First-principles data

OH-terminated amorphous SiO₂ (4.1 OH nm⁻²), reaction O-[C5H13O2Si]* + HfI4 → O-HfI3* + [C5H13O2Si]I at a full inhibitor layer of trimethoxy(propyl)silane (bound by Si(nPr)(OMe)3 + H* → SiC5H13O2* + CH4O; 2.8 per nm²), surface cell area 1.45 nm², p = 10 Pa / transition-state theory on optB88-vdW//r²SCAN+rVV10 (remark: not checked against measurements; a higher saddle may lie on the way; an unconfirmed saddle; one patch of a glass that a learned potential made; the slab has a lower form; with estimated vibrations) / log10 of the first-order rate constant for reaction of the adsorbed species, in s⁻¹, at 250 °C -16.2
Mo (110), bare, reaction Mo(cht)(CO)3 → Mo(cht)(CO)2* + CO* (Mo(cht)(CO)3 = tricarbonyl(cycloheptatriene)molybdenum) at a full inhibitor layer of trimethoxy(propyl)silane (bound by Si(nPr)(OMe)3 → SiC5H13O2* + CH2O* + ½ H2; 2.0 per nm²), less one molecule per cell,, 1.54 nm² supercell / r²SCAN+rVV10 (remark: a spectator ligand has slipped on or left its metal; an unconfirmed saddle; the inhibitors move aside, over an unknown barrier) / shorter of the two reacting Mo-C distances at the TS 2.50 Å / longer of the two Mo-C distances involved in the reaction at the transition state 2.92 Å / reacting Mo–Mo distance in the transition state 2.67 Å
gaseous AsO2H, name: hydridodioxoarsenic / ωB97X-D3(BJ) / Hirshfeld charge on As 0.66 e / Hirshfeld partial charge on each oxygen atom -0.36 e / Hirshfeld charge on H 0.06 e
breaking of the Si-Ge bond in a cluster model of SiGe, SiF₃-GeH₃, on reaction with HF in the aqueous phase, with 3 extra explicit water molecules and 1 M etchant, via an associative route / ωB97M-V/SMD//B3LYP-D4 (remark: this method missed its lab check; a lower path may exist; ωB97M-V's barriers for Ge and SiGe are far above those from measured etch rates) / Δ‡G at 25 °C (greatest increase from the reactants or any preceding local minimum) 87.7 kJ mol⁻¹ / log10 of the per-bond transition state theory rate in s⁻¹ at 25 °C in 1 M etchant -2.6 / base-10 logarithm of the second-order rate constant per bond in L/(mol·s) from the Eyring equation at 25 °C and infinite dilution -2.6
gas-phase TS connecting the reactants WF₆ and cyclo[OSiH₂OSiH₂OSiH₂OSiH₂] with the product W(OSiH₂OSiH₂OSiH₂OSiH₂F)F₅, singlet path; second reactant: a molecular model of a siloxane ring of four Si; surface modeled: silica / ωB97X-D3(BJ) / d(Si–F) of the forming bond 1.81 Å / Mayer bond order of the developing silicon–fluorine bond 0.60
unsupported (100) nanosheet comprising 8 cationic layers of c-HfO₂ (Fm-3m), pristine surface, fixed symmetry / one-shot HSE06 on r²SCAN+rVV10 orbitals and geometries (remark: not checked against measurements; keeps its phase only while its symmetry is held; the k-mesh can miss a band edge) / two-surface average ionization energy (IE) 7.62 eV / mean of the top- and bottom-surface EAs 3.92 eV / theoretical band gap (counting any surface states) 3.71 eV
gaseous AsF2Cl, name: chlorodifluoroarsine / r²SCAN-D4//ωB97X-D3(BJ) (remark: not checked against measurements) / adiabatic ionization energy (AIE) 11.28 eV / adiabatic EA 1.29 eV / vertical detachment energy of the anion 3.35 eV
bare W(110), bis(cyclopentadienyl)dimethylhafnium adsorbed on a full inhibitor layer of acetic acid (bound by AcOH → C2H3O2* + ½ H2; 7.4 per nm²), less one molecule per cell,, 1.48 nm² cell / transition-state theory on optB88-vdW//r²SCAN+rVV10 (remark: not checked against measurements; with estimated vibrations) / log10 of the rate coefficient for molecular desorption in s⁻¹ at 150 °C 11.8 / log10 of the rate coefficient for molecular desorption in s⁻¹ at 250 °C 13.0